First-principles data

Zn_Al at the 180° domain wall parallel to (11-20) in hexagonal wurtzite AlN, armchair IDB, q = -1, 107 Å² of boundary per defect
functional: LDA on r2SCAN+rVV10 geometries
remark: not checked against measurements; uncorrected for its images' field, which can attract the wall
defect–wall interaction energy, with attraction counted as positive: 0.012 eV
magnitude of ΔE between the domains on either side of the wall: 0.000 eV

Y replacing a host Hf atom at the head-to-tail 90° domain wall lying in the (011) plane of orthorhombic Hf<sub>0.5</sub>Zr<sub>0.5</sub>O<sub>2</sub> (Pca2_1, No. 29), a twin that exchanges b and c, by the operation (a,c,b), cations ordered in planes that alternate along a, charge -1, defect at (0, 0, 0) of the non-polar parent's cell, one defect per 75 Å² of wall
functional: HSE06 on r2SCAN+rVV10 geometries
remark: not checked against measurements; the periodic cell distorts the wall's potential step; a deeper place may be missing; uncorrected for its images' field, which can attract the wall
defect–wall interaction energy, with attraction counted as positive: 0.058 eV

V_O at the 180° (100) domain wall in orthorhombic Pca2_1 HfO<sub>2</sub>, with the tetragonal pattern reversed and the polar layers in register, charge +2, defect at (0.25, 0.25, 0.25) of the non-polar parent's cell, 4-fold O site, one defect per 51 Å² of wall
functional: HSE06 on r2SCAN+rVV10 geometries
remark: not checked against measurements; the wall slides freely from some places; uncorrected for its images' field, which can attract the wall
defect–wall interaction energy, with attraction counted as positive: 0.504 eV

B in place of Ga paired with Sc in place of Ga at the 180° domain wall on (10-10) in wurtzite GaN, the zigzag inversion boundary IDB*, charge 0, defect at (0.333, 0.667, 0) and (-0.667, -0.333, 0) of the non-polar parent's cell, one defect per 99 Å² of wall
functional: LDA on r2SCAN+rVV10 geometries
remark: not checked against measurements
defect–wall interaction energy, with attraction counted as positive: 0.248 eV
magnitude of ΔE between the domains on either side of the wall: 0.000 eV

V_Al–O_N complex at the 180° (11-20) domain wall in wurtzite AlN, armchair IDB, q = -2, defect sites (0.333, 0.667, 0) and (-0.333, 0.333, 0) in the nonpolar reference cell, 1 complex per 107 Å² of boundary
functional: LDA on r2SCAN+rVV10 geometries
remark: not checked against measurements; uncorrected for its images' field, which can attract the wall
defect–wall interaction energy, with attraction counted as positive: 0.430 eV
magnitude of ΔE between the domains on either side of the wall: 0.000 eV

Zn vacancy at the 180° domain wall on (21-30) in wurtzite ZnO, IDB* structure, kink-kink separation 2.5 cells, kink-mediated wall motion using the existing kinks, defect charge state q = -2, areal density 1/(89 Å²) on the wall
functional: r2SCAN+rVV10
remark: not checked against measurements; uncorrected for its images' field, which can attract the wall
defect–wall interaction energy, with attraction counted as positive: 0.369 eV
magnitude of ΔE between the domains on either side of the wall: 0.000 eV

interstitial O at the 180° domain wall on (010) in polar orthorhombic (Pca21) Hf0.5Zr0.5O2, Pbca-type DW (tetragonal-mode reversal, no polar-layer shift), alternating (001) cation planes, charge state -2, defect site (0, 0, 0.5) of the nonpolar parent, 53 Å² of DW per defect
functional: HSE06 on r2SCAN+rVV10 geometries
remark: not checked against measurements; the defect partly reverses its neighbours; the defect changes its form as the wall passes; a layer can be half reversed, so the wall's places are only nominal; the extra O can hold its layer partly reversed; uncorrected for its images' field, which can attract the wall
defect–wall interaction energy, with attraction counted as positive: 0.027 eV

La on the Hf sublattice paired with a missing O atom at the 180° ferroelectric domain wall on (100) in polar orthorhombic (Pca2₁) Hf<sub>0.5</sub>Zr<sub>0.5</sub>O<sub>2</sub>, tetragonal pattern flipped across the wall, polar layers lined up, alternating cation planes stacked along c, complex in the +1 charge state occupying (0, 0, 0) and (-0.25, -0.25, 0.25) of the nonpolar parent structure, 3-coordinated oxygen site, one complex every 51 Å² of wall
functional: LDA on r2SCAN+rVV10 geometries
remark: not checked against measurements; a lower state, in which the wall leaves or distant rows reverse, isn't counted; the wall slides freely from some places; the wall is held partway through a step, so it depends on the defects' spacing; uncorrected for its images' field, which can attract the wall
defect–wall interaction energy, with attraction counted as positive: 0.966 eV

a vacancy of N at the 180° domain wall on (21-30) in wurtzite AlN, an IDB* with a kink every 2½ cells, whose step moves those kinks, charge +3, one defect per 82 Å² of wall
functional: PBEsol on r2SCAN+rVV10 geometries
remark: not checked against measurements; one structure has almost no gap; uncorrected for its images' field, which can attract the wall
defect–wall interaction energy, with attraction counted as positive: 0.501 eV
magnitude of ΔE between the domains on either side of the wall: 0.000 eV

Sc in place of Al paired with Sc in place of Al at the 180° domain wall on (10-10) in wurtzite AlN, the zigzag inversion boundary IDB*, charge 0, defect at (0.333, 0.667, 0) and (-0.667, -0.333, 0) of the non-polar parent's cell, one defect per 93 Å² of wall
functional: LDA on r2SCAN+rVV10 geometries
remark: not checked against measurements
defect–wall interaction energy, with attraction counted as positive: 0.079 eV
magnitude of ΔE between the domains on either side of the wall: 0.000 eV

F(O) substitutional point defect at the 180° domain wall with (010) wall plane in FE orthorhombic Pca2_1 HfO<sub>2</sub>, Pbca-type wall with reversed tetragonal displacements and in-register polar layers, defect of charge +1 at fractional coordinates (0.25, 0.25, 0.25) of the nonpolar parent, 4-fold oxygen site, wall area per defect 53 Å²
functional: PBEsol on r2SCAN+rVV10 geometries
remark: not checked against measurements; uncorrected for its images' field, which can attract the wall
defect–wall interaction energy, with attraction counted as positive: 0.000 eV
magnitude of ΔE between the domains on either side of the wall: 0.000 eV

Mg_Al at the 180° domain wall parallel to (10-10) in hexagonal wurtzite AlN, zigzag polarity inversion boundary (IDB*), -2% biaxial strain normal to [0001], defect charge -1 e, one defect for every 92 Å² of boundary
functional: r2SCAN+rVV10
remark: not checked against measurements; a deeper place may be missing; uncorrected for its images' field, which can attract the wall
defect–wall interaction energy, with attraction counted as positive: 0.052 eV